First-principles data

We ran PET-MAD-S 1.6 (machine-learned potential) on GeAl2 (P-3m1) and found that its average volume per atom is 16.7 Å³/atom. When TlGaSeTe (Fmmm) is calculated with PET-OMat-S (machine-learned potential), the average volume per atom is 30.3 Å³/atom.